Computed values

crystal & system & theory & remark & result \\
\hline
diffusion of the Si self-interstitial in bulk B20 CoSi & - & RPBE & the same calculation in r2SCAN missed its lab check; the defect's lowest form includes an antisite, and might come apart & energy barrier for migration 0.53 eV \\
the gas-phase reaction GaBr3 + HF → GaFBr2 + HBr & - & transition-state theory on ωB97M(2)//PBE0-D3(BJ) & not checked against measurements; the saddle lies below the separated products; the barrier from the reactants' complex may be much higher & log10 of the effective first-order rate constant in s⁻¹ for 100 Pa of coreactant at 200 °C 0.4; log10 of the effective first-order rate constant in s⁻¹ for 100 Pa of coreactant at 300 °C 0.9; log10 of the effective first-order rate constant in s⁻¹ for 100 Pa of coreactant at 400 °C 1.3 \\
2×1-reconstructed clean Si(001) & reaction GeH4(g) → GeH3* + H* (dissociative adsorption; GeH3 goes to the Ga atom and H to the Si atom) at the two atoms of one dimer (bare Si and bare Ga), 2.36 nm² surface cell & RPBE//r²SCAN+rVV10 & r2SCAN+rVV10 missed its lab check on barriers & ΔE‡ (from the adsorbed state) 0.48 eV; apparent barrier referenced to separated reactants 0.53 eV; E$_{a}$,rev 1.64 eV; overall energy barrier (largest rise from any state to a later one) 0.53 eV \\
alpha-cristobalite SiO$_{2}$ (101) surface carrying 4.9 × 10¹⁴ single silanols/cm² & band of the O-H stretch of hydrogen-bonded OH bonded to Si (the higher in wavenumber of 2 such; one mode per cell) at the reacting site after the step O-H* + SiMe2(NMe2)2 → O-SiMe(NMe2)2* + CH4, cell area 1.6 nm² & DFT-PBEsol & such values missed their lab check in r2SCAN+rVV10; the product may have lower forms & harmonic normal-mode frequency 3324 cm^-1 \\
θ-Al$_{2}$O$_{3}$ & interstitial hydrogen atom, charge 0, spin 1/2, about Cs symmetry, nucleus: O with 3 Al at 1.76 to 1.83 Å, 2.46 Å from the atom with the most spin & hybrid DFT (HSE06) & this charge is never the stable one & integrated p spin density inside the atomic PAW sphere 0.031 electrons \\
gas-phase dissociative ionization e⁻ + Pt(MeCp) → Pt⁺ + MeCp + 2 e⁻ & - & PBE0-D3(BJ)//ωB97X-D3(BJ) & not checked against measurements & thermochemical threshold at 0 K 11.61 eV \\
gaseous Ru(NH3) & name: ammineruthenium & r²SCAN-D4//ωB97X-D3(BJ) & not checked against measurements & vertical electron detachment energy of the weakly bound anionic fragment complex 1.00 eV \\
first transition state for cleavage of the Si-N bond in the silicon nitride cluster model SiH(OH)$_{2}$-NHSiH$_{3}$ by aqueous OH⁻ & 3 further explicit waters, etchant at 1 mol/L, associative path; at this point: Si-O forms and 2 H transfers & ωB97M-V/SMD//B3LYP-D4 & - & Si-N WBO (bond to leaving group) 0.74; q$_{IAO}$(central Si) 1.59 e; net atomic charge of the leaving N from IAO population analysis -1.18 e; Wiberg index for the partially formed Si-O bond 0.26 \\
amorphous oxide with a metal composition of In:Ga:Zn = 2:2:1 & O atom (bonded to 2 In and 2 Ga; 2.93 Å from the defect) at interstitial H (charge -1; as H on metal; nearest metals Ga at 1.5 Å, Ga at 2.5 Å, In at 2.6 Å, In at 3.0 Å and In at 3.1 Å) & DFT (r2SCAN) & such values missed their lab check; a learned potential made the glass; usually not the lowest form at this charge; includes a lasting rearrangement of the glass & ¹⁷O quadrupole coupling constant (C_Q) -3.70 MHz; EFG asymmetry parameter η 0.67 \\
Si–Si oxidation in SiH$_{2}$(OH)–SiH$_{2}$SiH$_{3}$ (Si cluster model) by CH3COOOH(aq) & 3 more waters included explicitly, 1 mol dm⁻³ etchant, oxidation proceeds stepwise & ωB97M-V/SMD//B3LYP-D4 & this method missed its lab check & relative Gibbs energy of the pre-reactive complex (25 °C, separated reactants as zero) 18.4 kJ mol⁻¹; G$_{rel}$ of the 1st TS (Si–O formation with 3-fold H transfer, 25 °C, separated reactants as reference) 74.0 kJ mol⁻¹; ΔG(INT) vs. separated reactants (adduct, 25 °C) 70.6 kJ mol⁻¹; G(TS2) − G(separated reactants) at 25 °C (TS2: Si–O formation, Si–Si and O–O cleavage) 85.3 kJ mol⁻¹; product-complex free energy at 25 °C, referenced to the free reactants -512.6 kJ mol⁻¹ \\
initially bare Si0.5Ge0.5(100), with buckled dimers (p(2×2)), after adsorbing 1.6 F per nm² & 1.23 nm² surface cell & r²SCAN+rVV10 & one random arrangement of the alloy; this method missed its lab check on level shifts & energy of the highest occupied electronic state in the slab's upper half, with the vacuum level at zero -5.56 eV; CBM of the slab's upper half vs. vacuum -4.94 eV \\
amorphous oxide with a metal composition of In:Ga:Zn = 2:1:1 & O atom (bonded to 1 In and 2 Ga; 3.68 Å from the defect) at an O vacancy holding one H (charge -1; as H on metal; the missing O was bonded to 1 In, 1 Ga and 2 Zn; nearest metals In at 1.8 Å, Zn at 2.0 Å, Zn at 2.3 Å, Ga at 2.7 Å and Ga at 3.5 Å) & LAK on r²SCAN geometries & such values missed their lab check; a learned potential made the glass; it may ionize in a larger cell; metals trap two of the electrons, and in HSE06 such forms are almost never as stable as charge +1 & ¹⁷O quadrupole coupling constant (C_Q) 3.36 MHz \\
clean ($\bar{1}$11)-oriented monoclinic ZrO$_{2}$ surface & C atom (bonded to 3 C and Ru; one of 2 alike) of intact adsorbed Ru(EtCp)2, coverage = 0.75/nm2 & r²SCAN ΔSCF on r²SCAN+rVV10 geometries & not checked against measurements & core-level C 1s binding-energy shift (relative to C bonded to 3 C and Ru in gaseous Ru(EtCp)2) 0.15 eV; initial-state part of the C 1s shift (relative to C bonded to 3 C and Ru in gaseous Ru(EtCp)2) 0.97 eV; final-state (screening) part of the C 1s shift (relative to C bonded to 3 C and Ru in gaseous Ru(EtCp)2) -0.82 eV \\
gaseous SiMe2(vinyl) & name: dimethyl(vinyl)silicon & B2GP-PLYP-D3(BJ)//ωB97X-D3(BJ) & not checked against measurements & ionisation energy (vertical) 6.99 eV; adiabatic ionisation energy 6.06 eV; EA_v 0.43 eV; adiabatic electron affinity (EA_a) 0.94 eV; first VDE of the corresponding monoanion 1.45 eV \\
T-phase (P42/nmc) HfO$_{2}$ (112) film with 8 layers of metal ions and vacuum on both sides & hkl in the 3.6 × 3.6 × 5.2 Å cell setting, NH-for-O substitution at 1 per 36 Å² on each face & r²SCAN+rVV10 & not checked against measurements; it may have no barrier to the lower form; only metastable & surface energy σ (mean of both faces, relative to the crystal and free NH3 and H2O at 0 K) 2.46 J m⁻²; E − E$_{ref}$ (ref.: bulk monoclinic P21/c with isolated NH$_{3}$ and H$_{2}$O at 0 K) 825.5 meV per cation; reaction energy relative to the bare film per O replaced by NH, with NH$_{3}$ consumed and H$_{2}$O released (negative if favorable) 0.844 eV; excess energy over the most stable geometry identified for the same slab 52 meV per cation \\
loss of Cl⁻ from HfCl(NH$_{2}$)$_{3}$ on gas-phase electron attachment to leave neutral Hf(NH$_{2}$)$_{3}$ & - & r²SCAN-D4//ωB97X-D3(BJ) & not checked against measurements & thermochemical threshold at 0 K 1.90 eV \\